At the LDA level, CsScTe2 (space group P63/mmc, No. 194) shows a lowest zone-center optical phonon frequency (negative if imaginary) of 34.16 cm-1. At the rev-vdW-DF2 level, B11 TiAu (space group P4/nmm, No. 129) (ε_[001] = +2.4%, uniaxial) shows a lowest zone-center optical phonon frequency (negative if imaginary) of 101.7 cm-1. According to PBEsol, Cs2RuO2Cl4 (space group I4/mmm) (remark: doubtful: two programs disagree under PBEsol) has a lowest zone-center optical phonon frequency (negative if imaginary) of -111.1 cm-1. According to HSE06, hexagonal TiB2 (-2.25% strain along [11-20], no Poisson relaxation) has a lowest zone-center optical phonon frequency (negative if imaginary) of 540.4 cm-1. At the r²SCAN level, Ba6HfO8 (space group Fm-3m) shows a lowest zone-center optical phonon frequency (negative if imaginary) of 25.04 cm-1, a lattice thermal conductivity at 300 K, averaged over x, y and z of 1.982 W m-1 K-1 and a direction-averaged lattice contribution to the thermal conductivity at 300 K with every element isotopically pure of 1.984 W m-1 K-1. According to r²SCAN, Fe2CoIr6 (space group P-31m, No. 162) (under biaxial strain of +3% in the (0001) plane) has a lowest zone-center optical phonon frequency (negative if imaginary) of 51.63 cm-1. According to SevenNet-0 (machine-learned potential), Hf2NiSi2 (space group Immm, No. 71) has a lowest zone-center optical phonon frequency (negative if imaginary) of 80.73 cm-1. According to PET-OMat-S (machine-learned potential), NiMoO3 (space group R-3) (+2% biaxial strain in the (0001) plane) (remark: doubtful: it relaxed to a cell whose proportions differ from the given one's by over 8%) has a lowest zone-center optical phonon frequency (negative if imaginary) of 29.53 cm-1. According to rev-vdW-DF2, Ba2CaSbBr2Cl (space group P4/mmm, No. 123) has a lowest zone-center optical phonon frequency (negative if imaginary) of -55.22 cm-1. At the PBEsol level, CsMgSbBr6 (space group P312, No. 149) (at 1.5 GPa) (remark: doubtful: it relaxed to a cell whose proportions differ from the given one's by over 8%) shows a lowest zone-center optical phonon frequency (negative if imaginary) of -27.21 cm-1. At the PET-OMat-S (machine-learned potential) level, Sr2AuZn (space group R3m) shows a lowest zone-center optical phonon frequency (negative if imaginary) of 67.85 cm-1. According to HISS, ScGe (space group Cmcm, No. 63) has a lowest zone-center optical phonon frequency (negative if imaginary) of 119.3 cm-1.